DFT results

According to vdW-DF2, wulfenite (PbMoO4) has a computed bandgap of 2.72 eV.

According to HSE, SnSi3 (P-4m2) has a computed bandgap of 0.78 eV.

According to GGA-PBEsol, GaAlN2 (P3m1, no. 156) (under biaxial strain of -1% in the (11-20) plane) has a computed bandgap of 2.88 eV.

According to SCAN, In2Cu (P-3m1, no. 164) has a computed bandgap of 0.00 eV.